When the CH3CC + O → CH2CC + OH reaction with all species adsorbed on W(110) is calculated with rev-vdW-DF2 (remark: not checked against measurements), the ΔE_rxn (species adsorbed separately) is 1.41 eV.